First-principles data

## Sc4As3P in Cmmm
r2SCAN meta-GGA results
unscreened Drude plasma energy: 2.56 eV
energy of the lowest-lying plasmon: 0.64 eV
width of the transparency window above the plasmon: 0.00 eV
solar absorptance α_s (opaque): 58 %
luminous transmittance of a 10 nm thick film: 32 %
spectral extent of optical hyperbolicity: 0.00 eV

## ScMg5 in P4/mmm
r2SCAN meta-GGA results
unscreened Drude plasma energy: 5.16 eV
smallest eigenvalue of the unscreened plasma frequency tensor: 4.68 eV
energy of the lowest-lying plasmon: 11.39 eV
−ε_1/ε_2 at 633 nm: 1.1
solar absorptance α_s (opaque): 23 %
luminous transmittance of a 10 nm thick film: 18 %

## LaHgGe in C2/m
r2SCAN meta-GGA results
unscreened Drude plasma energy: 3.11 eV
smallest eigenvalue of the unscreened plasma frequency tensor: 2.54 eV
energy of the lowest-lying plasmon: 11.98 eV
solar absorptance α_s (opaque): 48 %
luminous transmittance of a 10 nm thick film: 31 %
spectral extent of optical hyperbolicity: 0.00 eV

## cubic Co2MoGa in Fm-3m
r2SCAN meta-GGA results
unscreened Drude plasma energy: 3.66 eV
energy of the lowest-lying plasmon: 16.40 eV
solar absorptance α_s (opaque): 44 %
luminous transmittance of a 10 nm thick film: 7 %
average interband contribution to Im(ε) in the 800–2500 nm range: 11

## Zr5TiN6 in C2/m
r2SCAN meta-GGA results
unscreened Drude plasma energy: 7.66 eV
smallest eigenvalue of the unscreened plasma frequency tensor: 7.58 eV
energy of the lowest-lying plasmon: 3.21 eV
width of the transparency window above the plasmon: 0.00 eV
−ε_1/ε_2 at 633 nm: 4.7
solar absorptance α_s (opaque): 15 %

## cubic AgHf4Te8 in F-43m
r2SCAN+rVV10 results
unscreened Drude plasma energy: 2.11 eV
energy of the lowest-lying plasmon: 0.58 eV
width of the transparency window above the plasmon: 0.00 eV
solar absorptance α_s (opaque): 64 %
luminous transmittance of a 10 nm thick film: 40 %
average interband contribution to Im(ε) in the 800–2500 nm range: 4.9

## tetragonal WRh6Sb in P4/mmm
r2SCAN meta-GGA results
unscreened Drude plasma energy: 3.64 eV
smallest eigenvalue of the unscreened plasma frequency tensor: 3.09 eV
−ε_1/ε_2 at 633 nm: 0.01
solar absorptance α_s (opaque): 34 %
luminous transmittance of a 10 nm thick film: 8 %
spectral extent of optical hyperbolicity: 0.00 eV

## hexagonal GeTaS2 in P6_3/mmc
r2SCAN meta-GGA results
unscreened Drude plasma energy: 4.22 eV
smallest eigenvalue of the unscreened plasma frequency tensor: 2.59 eV
solar absorptance α_s (opaque): 52 %
luminous transmittance of a 10 nm thick film: 36 %
spectral extent of optical hyperbolicity: 0.13 eV
average interband contribution to Im(ε) in the 800–2500 nm range: 13